Computed values

| Compound | Symmetry | Case | Theory | Remark | Result |
|---|---|---|---|---|---|
| o-hafnium oxide | Pca2₁ | pair made of F incorporated on the O sublattice and the H interstitial (F_O–Hᵢ), charge -1, spin 1/2, on the O site with 3 Hf at a mean 2.10 Å, about C1 symmetry, nucleus: F with 1 H at 2.09 Å and 4 Hf at 2.09 to 2.67 Å, part of the defect, 2.54 Å from the atom with the most spin | DD-PBE0 on HSE06 geometries | this charge is never the stable one; the electron may be partly the host's own | ¹⁹F isotropic hyperfine interaction A_iso 62.1 MHz; ¹⁹F dipolar hyperfine coupling T (A∥ = A_iso + 2T) 21.6 MHz; Voronoi spin population of the atom 0.038 electrons |
| otherwise clean Si(001)(2×1) | - | reaction SnCl3* → SnCl2* + Cl* (decomposition of an adsorbed fragment; the group's Cl moves to a surface Si atom that is three or more bonds from its site, and its Sn atom bonds to a surface Si atom that is three or more bonds from its site) at neighbouring atoms of two dimers in one row (Si-SnCl3 and Si-Cl), 2.36 nm² cell | transition-state theory on RPBE//r²SCAN+rVV10 | r2SCAN+rVV10 missed its lab check on barriers; a state with two lone dangling bonds may have a lower, spin-polarized form; the surface rearranged as it relaxed | barrier-crossing rate constant at 400 °C expressed as log10(k/s⁻¹) 9.9; barrier-crossing rate constant at 600 °C expressed as log10(k/s⁻¹) 10.5; barrier-crossing rate constant at 800 °C expressed as log10(k/s⁻¹) 10.8; barrier-crossing rate constant at 1000 °C expressed as log10(k/s⁻¹) 11.1 |
| SiO₂(101) (α-cristobalite, 4.9 single silanols/nm²) | - | band of the O-H stretch of weakly hydrogen-bonded OH bonded to Si (the lower in wavenumber of 2 such; one mode per cell) at the reacting site before the step O-Hf(C5H5)2Cl* + H2O → O-Hf(C5H5)2(OH)* + HCl (earlier: HfCp2Cl2 binds at O-H and loses Cl as HCl), 1.6 nm² cell | rev-vdW-DF2 | - | mean bond length ⟨r⟩ of the stretching bonds 0.979 Å |
| rutile GeO₂ (P42/mnm) with Ti/(Ti+Ge) = 6.25% (2.2×10²¹ cm⁻³) | - | periodic array of neutral dopants, at the undoped r2SCAN lattice, no spin-orbit coupling | LAK on r²SCAN geometries | not checked against measurements | conduction band velocity normalized to the undoped band's at the level one electron per dopant would reach (corrected for the dopant array's band folding) 0.99; retained spectral weight (unfolded conduction band, at the level for 1 electron/dopant) 89 %; Ti-projected weight of the conduction band at the E_F expected for one electron per dopant 2.6 %; replaced-atom character of the undoped conduction band at the energy corresponding to a filling of one electron per dopant 3.4 % |